Computed values

Ti<sub>3</sub>Ir<sub>2</sub>AuGa<sub>2</sub>Al [#38] by r²SCAN => density of states within about 0.2 eV of the Fermi level 0.416 states/eV per atom
MoCu<sub>3</sub>Zn<sub>2</sub> [#123] by HSE06 => calculated band gap 0.0 eV
HfSi<sub>3</sub>O<sub>8</sub> [#71] by GGA-PBEsol (remark: doubtful: the cell and its end members may not have kept one structure) => energy of mixing from SiO2 and HfO2 in the P42/mnm structure 156.5 meV/atom
SrCu<sub>2</sub>SiS<sub>4</sub> [#121], (001) in-plane biaxial strain of +2.4% by r²SCAN+D3(BJ)-ATM => volume 20 Å³ per atom
Ca<sub>2</sub>MgCdO<sub>4</sub> [#65] by r²SCAN+D3(BJ)-ATM => highest zone-centre vibration of the computed cell 542.2 cm⁻¹, energy of mixing from Mg3CdO4 and Ca3CdO4 in the Cmmm structure 47.34 meV/atom
TiSi2C3 [P3m1] by GGA-PBEsol (remark: doubtful) => mean electron effective mass 0.83 electron masses
LiRuSb<sub>2</sub>O<sub>6</sub> [#146] by PBEsol+DMFT => largest lasting moment of a d shell in the paramagnet 0.718 μB, largest instantaneous moment of a d shell 1.407 μB, mass enhancement of the quasiparticles 2.214
Li<sub>2</sub>Be<sub>2</sub>PAs [#187] by LDA => hole mass (harmonic mean over directions) 0.379 m_e
CaMg6In2 [P4/mmm] by HSE06 => bulk modulus 37 GPa
YIrCoSi<sub>2</sub> [#119], fixed CaIrCoSi<sub>2</sub> cell by optB88-vdW => density of states within about 0.2 eV of the Fermi level 0.488 states/eV per atom
Cd<sub>2</sub>ZnSSe<sub>2</sub> [#156] by LDA (remark: doubtful: it includes the strain energy of another functional's geometry) => formation energy -0.6 eV per atom
Al<sub>2</sub>NP [#31], (001) in-plane biaxial strain of +2% by PET-MAD-S 1.6 (machine-learned potential) => energy relative to the unstrained cell 10.24 meV/atom, mean in-plane stress, positive in tension 5.428 GPa
Mg<sub>3</sub>Au<sub>2</sub>Cu [#65] by AM05 => volume 17 Å³ per atom
MgGa<sub>2</sub>GeO<sub>6</sub> [#146] by GGA-PBEsol => formation energy -2.1 eV per atom
Cu<sub>2</sub>ZnSiS<sub>3</sub>Te [#8] by GGA-PBEsol => lowest optical phonon at the zone centre (negative if imaginary) 69.61 cm⁻¹
PbTa<sub>2</sub>O<sub>6</sub> (lead metatantalate) [#123] by MACE-MPA-0 (machine-learned potential) => elastic constant C44 59.71 GPa, Poisson's ratio (Hill average) 0.312, longitudinal speed of sound in a polycrystal 5.960 km/s, transverse speed of sound in a polycrystal 3.117 km/s, elastic Debye temperature 427.7 K
Ti<sub>2</sub>VZn [#65] by SG4 => volume 15 Å³ per atom
SnMoS<sub>4</sub> [#8], (100) in-plane biaxial strain of +4.5% by HSE06 => calculated band gap 0.0 eV
Rb<sub>2</sub>MnCl<sub>4</sub>Br<sub>2</sub> [#139] by r²SCAN => net magnetic moment 0.3 μB per atom
ordered Si<sub>0.5</sub>Ge<sub>0.5</sub>O<sub>2</sub> [#1], (100) in-plane biaxial strain of +1% by PBEsol+D3(BJ) => calculated smallest direct gap 4.465 eV
Ti<sub>2</sub>TaMo<sub>2</sub> [#166] by GGA-PBEsol => lowest optical phonon at the zone centre (negative if imaginary) 157.8 cm⁻¹, resistivity from phonons at 300 K (in the basal plane) 40.90 μΩ cm, resistivity from phonons at 300 K (along c) 31.57 μΩ cm, electron-phonon coupling constant λ 0.625, electrons' mean free path at 300 K 2.761 nm
K<sub>2</sub>Bi<sub>2</sub>O<sub>5</sub> [#1] by r²SCAN => volume 20 Å³ per atom
t-lanthanum orthovanadate, +3% axial strain in the [001] direction by HSE06 => calculated smallest direct gap 4.502 eV
CuPdZnGa [#216] by PBEsol+SOC => density of states within about 0.2 eV of the Fermi level 0.282 states/eV per atom, mean Fermi velocity 11.48 10⁵ m/s